Simulation summary

[DFT-HSE06] CuAu-I GaAlAs₂, Ba-for-Al substitution (Ba_Al), ordered alloy (remark: not checked against measurements): zero-phonon line (ZPL) for electron capture at q = 0 = 1.10 eV, reorganization energy for electron capture by the q = 0 defect = 0.32 eV, average phonon energy for electron capture in charge state 0 = 18 meV, classical ΔEb for nonradiative electron capture at charge 0 = 0.48 eV, emission peak energy for radiative electron capture in charge state 0 = 0.78 eV, free-to-bound emission linewidth at 300 K (electron capture in charge state 0) = 0.31 eV
[r²SCAN with HSE06 band edges] Zn₄SeS₃ (P-43m), interstitial Cl (Clᵢ), ordered alloy (remark: a lower state may be missing): zero-phonon line (ZPL) for electron capture at q = 0 = 1.64 eV, reorganization energy for electron capture by the q = 0 defect = 1.16 eV, average phonon energy for electron capture in charge state 0 = 28 meV, classical ΔEb for nonradiative electron capture at charge 0 = 0.05 eV
[DFT-HSE06] cadmoselite (cadmium selenide), interstitial Fe (Feᵢ) (remark: a lower state may be missing; this method missed its lab check on levels): ZPL energy for hole capture by the +1 charge state = 1.20 eV, relaxation energy E_rel (hole capture, initial charge +1) = 0.45 eV, average phonon energy ⟨ħω⟩ for hole trapping at a defect of charge +1 = 18 meV, lower bound on the Huang–Rhys factor S for hole capture in charge state +1 = 24.9, classical NMP hole-capture barrier (initial charge state +1) = 0.31 eV, Eem (radiative h⁺ capture, initial charge +1) = 0.75 eV
[DD-RSH-CAM] tetragonal PTO, W-for-Pb substitution (W_Pb): ZPL energy for hole capture by the +2 charge state = 1.96 eV, relaxation energy E_rel (hole capture, initial charge +2) = 1.04 eV, average phonon energy ⟨ħω⟩ for hole trapping at a defect of charge +2 = 70 meV, classical NMP hole-capture barrier (initial charge state +2) = 0.20 eV, Eem (radiative h⁺ capture, initial charge +2) = 0.92 eV, emission FWHM at 300 K for hole capture in charge state +2 = 0.68 eV
[r²SCAN with HSE06 band edges + a polaron self-interaction correction] rhombohedral perovskite LAO, Gd-for-Al substitution (Gd_Al): zero-phonon line (ZPL) for electron capture at q = +1 = 4.60 eV, reorganization energy for electron capture by the q = +1 defect = 1.31 eV, average phonon energy for electron capture in charge state +1 = 58 meV, S (Huang–Rhys, lower bound) for e⁻ capture at q = +1 = 22.5, classical ΔEb for nonradiative electron capture at charge +1 = 2.06 eV, free-to-bound emission linewidth at 300 K (electron capture in charge state +1) = 0.72 eV
[DFT-HSE06] zinc-blende aluminum phosphide, Bi-for-P substitution (Bi_P): zero-phonon line (ZPL) for electron capture at q = +1 = 2.06 eV, reorganization energy for electron capture by the q = +1 defect = 0.34 eV, average phonon energy for electron capture in charge state +1 = 43 meV, S (Huang–Rhys, lower bound) for e⁻ capture at q = +1 = 8.0, classical ΔEb for nonradiative electron capture at charge +1 = 2.16 eV, emission peak energy for radiative electron capture in charge state +1 = 1.72 eV
[r²SCAN with HSE06 band edges] InAl₃P₄ (P-43m), Fe-for-Al substitution (Fe_Al), ordered alloy (remark: this method missed its lab check on levels): ZPL energy for hole capture by the -1 charge state = 1.33 eV, relaxation energy E_rel (hole capture, initial charge -1) = 0.10 eV, emission FWHM at 300 K for hole capture in charge state -1 = 0.17 eV
[r²SCAN with HSE06 band edges + a polaron self-interaction correction] α-quartz GeO2 (P3121), Nb on Ge's site (remark: a charge may not be stable; this method missed its lab check on levels): ZPL energy for hole capture by the 0 charge state = 4.60 eV, relaxation energy E_rel (hole capture, initial charge 0) = 1.07 eV, average phonon energy ⟨ħω⟩ for hole trapping at a defect of charge 0 = 88 meV, lower bound on the Huang–Rhys factor S for hole capture in charge state 0 = 12.2, classical NMP hole-capture barrier (initial charge state 0) = 2.91 eV, emission FWHM at 300 K for hole capture in charge state 0 = 0.75 eV
[r²SCAN with HSE06 band edges + a polaron self-interaction correction] HZO (P2₁), Er-for-Hf substitution (Er_Hf), ordered alloy (remark: a charge may not be stable; this method missed its lab check on levels): zero-phonon line (ZPL) for electron capture at q = 0 = 4.89 eV, reorganization energy for electron capture by the q = 0 defect = 1.12 eV, average phonon energy for electron capture in charge state 0 = 52 meV, S (Huang–Rhys, lower bound) for e⁻ capture at q = 0 = 21.6, classical ΔEb for nonradiative electron capture at charge 0 = 3.17 eV, free-to-bound emission linewidth at 300 K (electron capture in charge state 0) = 0.65 eV
[DFT-HSE06] Ge4SeS3 (P-1), C on Ge's site, an ordered alloy, on the 2i site with 2 S + 1 Se neighbours at a mean 2.47 Å: zero-phonon line (ZPL) for electron capture at q = +1 = 0.86 eV
[r²SCAN with HSE06 band edges] InAl₃As₄ (P-43m), Ir-for-In substitution (Ir_In), ordered alloy: ZPL energy for hole capture by the -1 charge state = 1.21 eV, relaxation energy E_rel (hole capture, initial charge -1) = 0.19 eV, average phonon energy ⟨ħω⟩ for hole trapping at a defect of charge -1 = 26 meV, lower bound on the Huang–Rhys factor S for hole capture in charge state -1 = 7.3, classical NMP hole-capture barrier (initial charge state -1) = 1.34 eV, emission FWHM at 300 K for hole capture in charge state -1 = 0.24 eV
[DFT-HSE06] YAl₃N₄ (Cm), vanadium-for-Al substitution, chemically ordered alloy, 2a site, 4 N neighbors, mean bond length 1.95 Å (remark: this method missed its lab check on levels): ZPL energy for hole capture by the 0 charge state = 1.90 eV, relaxation energy E_rel (hole capture, initial charge 0) = 0.78 eV, average phonon energy ⟨ħω⟩ for hole trapping at a defect of charge 0 = 79 meV, lower bound on the Huang–Rhys factor S for hole capture in charge state 0 = 9.8, classical NMP hole-capture barrier (initial charge state 0) = 0.40 eV, Eem (radiative h⁺ capture, initial charge 0) = 1.12 eV